{"formula": "aqueous-phase Si–N bond cleavage by H2O, aided by F⁻, in the SiN_x model cluster Si(OH)3-NHSiH3", "case": "explicit solvation by 3 extra waters, 1 molar etchant, direct channel, not via an adduct", "xc": "ωB97M-V/SMD//B3LYP-D4", "remark": "this method missed its lab check", "ΔE_elec of the reactant complex vs. separated reactants [kJ mol⁻¹]": -57.1, "electronic energy of the transition state relative to the separated reactants (Si-O forms, Si-N breaks and H transfer) [kJ/mol]": 19.2, "electronic energy ΔE of the product complex referenced to the free reactants [kJ mol⁻¹]": -84.1}
{"formula": "diamond cubic Si", "sg": "Fd-3m", "case": "Zn on Si's site, charge 0, spin 1, about C3v symmetry, nucleus: Si with 4 Si at 2.35 to 2.37 Å, 3.84 Å from the atom with the most spin, mean of 6 alike", "xc": "DD-PBE0 on HSE06 geometries", "remark": "the ground state is unsure; sensitive to the k-mesh", "N↑ − N↓ in the atom's Voronoi cell [electrons]": 0.036}
{"formula": "Al", "sg": "Fm-3m", "case": "densely packed, square-faceted A step on the (111) facet, vicinal model: unreconstructed (223), single-height steps, terrace width = 11.5 Å", "xc": "LDA on rescaled PBEsol geometries", "remark": "the same calculation in r2SCAN+rVV10 missed its lab check; not converged with the slab's thickness or the k-mesh", "step formation energy E_step per unit cell along the step [meV]": 251, "step energy per unit length [meV/Å]": 88.9}
{"formula": "amorphous HfO2 with 6.7 OH per nm²", "case": "reaction C11H19O2* + H* → Hthd at a full inhibitor layer of 2,2,6,6-tetramethyl-3,5-heptanedione (enol) (bound by Hthd + OH* → C11H19O2* + H2O; 1.7 per nm²), 1.19 nm² cell", "xc": "transition-state theory on ωB97M-V//r2SCAN+rVV10", "remark": "r2SCAN+rVV10 missed its lab check on layers' densities and losses; one patch of a glass that a learned potential made", "base-10 logarithm of the per-site net rate in s⁻¹ at 150 °C, assuming no competing reactions": -6.1, "base-10 logarithm of the per-site net rate in s⁻¹ at 250 °C, assuming no competing reactions": -1.3, "base-10 logarithm of the per-site net rate in s⁻¹ at 350 °C, assuming no competing reactions": 1.9, "base-10 logarithm of the per-site net rate in s⁻¹ at 450 °C, assuming no competing reactions": 4.0}
{"formula": "amorphous In-Ga-Zn-O (In:Ga:Zn = 1:2:1)", "case": "Zn atom (bonded to 5 O; 2.67 Å from the defect) at interstitial H (charge +1; as a hydroxyl; nearest metals Ga at 2.4 Å, Zn at 2.7 Å, In at 2.7 Å, Ga at 2.8 Å and In at 3.0 Å)", "xc": "HSE06 on r2SCAN geometries", "remark": "such values missed their lab check; a learned potential made the glass; the sign means little, as η is near 1", "zinc-67 quadrupolar coupling C_Q [MHz]": 15.3}
{"formula": "splitting of an adsorbed P2 molecule into 2 P adatoms on Mo(110)", "xc": "rev-vdW-DF2", "remark": "this method missed its lab check; no saddle was found on the path", "energy barrier of the proposed pathway from the adsorbed reactant [eV]": 0.00}
{"formula": "α-cristobalite SiO2(101) with 4.9 single silanols per nm²", "case": "band of the wag of CH2 bonded to C and Si (one mode per cell) at the reacting site after the step O-H* + Si(nPr)Cl3 → O-Si(nPr)Cl2* + HCl, 1.6 nm² cell", "xc": "r2SCAN+rVV10", "remark": "the product may have lower forms", "assigned motion's contribution to the vibrational band [%]": 70}
{"formula": "atomic carbon adsorbed as a layer on Si-terminated C54-TiSi2(111)", "case": "1.36 nm² surface supercell", "xc": "RPBE//rev-vdW-DF2", "remark": "not checked against measurements; lies above a mixture of thinner and denser layers in rev-vdW-DF2", "ΔEf per adsorbate at 2.2 nm^-2 vs. CH4(g) and H2(g), mean [eV]": 1.98}
{"formula": "gas-phase DEA channel NHCl2 + e⁻ → NCl2⁻ (as loosely bound fragments) + H", "xc": "ωB97M-V//ωB97X-D3(BJ)", "remark": "not checked against measurements", "0 K thermochemical limit for the reaction [eV]": 1.28}
{"formula": "dangling bond on a Si atom with two Si-Ge bonds and one Si-Si bond near the interface of a HfO2/SiO2 gate stack on Si0.75Ge0.25(001) pseudomorphically strained to Si", "case": "0.6 Å into the Si0.75Ge0.25 from interface 4, lower (001) face of Si0.75Ge0.25 against SiO2", "xc": "TASK", "remark": "one site in one model; one charge is only metastable; the same calculation in HSE06 failed its lab check on Si and SiC", "(+1/0) charge transition level above the VBM of Si0.75Ge0.25 [eV]": -0.45}
{"formula": "an 8-layer stack of H-MoTe2 in AbA BcB CaC AbA BcB CaC AbA BcB stacking", "case": "sites lettered from the bottom, anions in capitals", "xc": "LDA", "remark": "not checked against measurements", "interplanar spacing across the van der Waals gap between layers 7 and 8 from the bottom [Å]": 3.333}
{"formula": "vacancy-compensated Mg-doped Pca2₁ Hf0.5Zr0.5O2, Mg on 3.12% of cation sites and vacancies on 1.56% of O sites", "case": "(111) film, -2% biaxial strain, Zr16Hf15MgO63 SQS cell, homogeneous polarization switching with polar and spacer layers interchanged", "xc": "r2SCAN", "remark": "the same calculation in r2SCAN+rVV10 missed its lab check; real films switch at far lower fields", "intrinsic switching field from the maximum slope of the energy path, forward [MV/cm]": 8.8, "Ec,int from the path's maximum slope, backward direction [MV/cm]": 5.2}
{"formula": "wurtzite AlN", "sg": "P6_3mc", "case": "Al_i center, charge +2, spin 1/2, about C3v symmetry, nucleus: Al with 3 N at 1.83 Å and 6 Al at 2.41 Å, part of the defect and with the most spin", "xc": "DD-PBE0 on HSE06 geometries", "remark": "this charge is never the stable one", "quadrupole coupling constant CQ(²⁷Al) [MHz]": -6.53, "N↑ − N↓ in the atom's Voronoi cell [electrons]": 0.377}
{"formula": "amorphous In-Ga oxide (In:Ga = 1:2)", "case": "In atom (neighbours O at 2.05, 2.09, 2.10, 2.13 and 2.54 Å; nearest metal Ga at 3.08 Å; 5.06 Å from the defect) at an O vacancy (charge +1; the missing O was bonded to 3 Ga; nearest metals Ga at 2.0 Å, Ga at 2.1 Å, Ga at 2.4 Å, Ga at 2.8 Å and Ga at 3.3 Å)", "xc": "HSE06 on r2SCAN geometries", "remark": "not checked against measurements; a learned potential made the glass; this method's Ga and In couplings were 30 to 70% too small in two measured radicals; the isotropic part lacks core polarization; this form is never the stable one in HSE06", "¹¹⁵In isotropic hyperfine coupling constant [MHz]": 230, "¹¹⁵In hyperfine coupling tensor principal component (smallest in magnitude) [MHz]": 224, "¹¹⁵In HFCC (intermediate-magnitude principal component) [MHz]": 224, "¹¹⁵In hyperfine interaction along the principal axis of strongest coupling [MHz]": 240}
{"formula": "monoclinic ZrO2", "case": "La_Zr center, charge +1, spin 1, about C1 symmetry, nucleus: Zr with 7 O at 2.01 to 2.35 Å, 2.13 Å from the atom with the most spin", "xc": "DD-PBE0 on HSE06 geometries", "remark": "a lower, rearranged state exists; the isotropic part is numerically unsure by about 3 MHz; the isotropic part lacks core polarization", "isotropic ⁹¹Zr HFCC [MHz]": 6.77}
{"formula": "4H-SiC", "case": "Cu_C center, Wyckoff 2a site, 4-fold coordinated by Si, mean neighbour distance 1.89 Å", "xc": "HSE06", "closest copper–silicon distance, charge state 0 [Å]": 2.13, "off-center displacement of Cu (charge state 0) [Å]": 0.02, "closest copper–silicon distance, charge state -1 [Å]": 2.07, "off-center displacement of Cu (charge state -1) [Å]": 0.29, "closest copper–silicon distance, charge state -2 [Å]": 2.06, "off-center displacement of Cu (charge state -2) [Å]": 0.06}
{"formula": "initially clean amorphous Al2O3 with 0.9 O atoms per nm² each replaced by 2 F", "case": "reaction O(surface) + F2(g) → 2 F(surface) + 1/2 O2(g), surface unit cell of 1.11 nm²", "xc": "r2SCAN+rVV10", "remark": "not checked against measurements; a rebuilt layer, which a real surface needn't reach; one patch of a glass that a learned potential made; the slab may be too thin", "integral reaction energy at this coverage, averaged from zero coverage [eV]": -6.39}
{"formula": "pair of neutral P and Hg atoms in vacuum", "case": "lowest-energy electronic solution found, vs. two non-interacting atoms", "xc": "scalar-relativistic Hartree-Fock", "remark": "not checked against measurements", "interaction energy at a separation of 2 Å [eV]": 2.791, "interaction energy at a separation of 2.2 Å [eV]": 1.327, "interaction energy at a separation of 2.4 Å [eV]": 0.722, "interaction energy at a separation of 2.6 Å [eV]": 0.479}
{"formula": "La2Zn3Ge6 (lanthanum zinc germanide)", "sg": "Cmcm", "case": "structure optimized with r2SCAN, axes chosen so that b > a > c", "xc": "LAK + Boltzmann transport with a constant mean free path", "remark": "not checked against measurements", "transverse ordinary magnetoresistance Δρ/ρ0 (three-axis mean, B × mean free path = 100 T·nm) [%]": 5.7, "transverse ordinary magnetoresistance Δρ/ρ0 (three-axis mean, B × mean free path = 1000 T·nm) [%]": 120, "orbital LMR at B × MFP = 100 T nm (mean of three axes) [%]": 2.2, "orbital LMR at B × MFP = 1000 T nm (mean of three axes) [%]": 22}
{"formula": "N vacancy near the interface of Si3N4 on polar Al0.25Ga0.75N surfaces", "case": "1.2 Å into the amorphous Si3N4 from interface 1, the metal face, (0001), of Al0.25Ga0.75N against Si3N4, at a site bonded to 1 Ga + 2 Si", "xc": "HSE06", "remark": "one site in one model; the glass itself may hold the carrier; this method missed its lab check", "thermodynamic charge-state transition energy (0/-1) measured from the valence band top of amorphous Si3N4 [eV]": 2.46, "trap depth below the conduction band of amorphous Si3N4, 0/-1 transition [eV]": 1.98}
{"formula": "aqueous-phase ligand substitution step [SnCl2(OH)4]²⁻ + H⁺ + Cl⁻ ⇄ [SnCl3(OH)3]²⁻ + H2O", "xc": "ωB97M-V/SMD//B3LYP-D4 with no outer waters and a literature proton hydration energy", "remark": "not checked against measurements, and ωB97M-V/SMD's mean absolute error on binding constants is 8.1 log units", "log10 equilibrium constant (25 °C)": 10.1, "ΔG°_rxn(25 °C) [kJ mol⁻¹]": -57.6}
{"formula": "single interstitial La atom in a-TiO2", "case": "EF = E_CBM − Eg/2", "xc": "DD-PBE0 on r2SCAN geometries", "remark": "not checked against measurements; a learned potential made the glass", "q of the most stable charge state [e]": 3}
{"formula": "splitting of chemisorbed SiClF2 into adsorbed SiClF and a fluorine adatom on Si-terminated CoSi2(111)", "xc": "rev-vdW-DF2", "remark": "not checked against measurements", "ΔEr (each adsorbed species calculated separately) [eV]": 0.44}
{"formula": "O vacancy in a stack of monoclinic HfO2(001) sandwiched between TaN(001) electrodes", "case": "3-fold Hf-coordinated site in m-HfO2, 4.4 Å from the electrode's outermost plane at interface 1, 7.5×10¹³ cm⁻²", "xc": "LAK", "remark": "one site in one model; unstable Bader basins", "defect-induced gain in Bader electrons of the electrode": -0.02}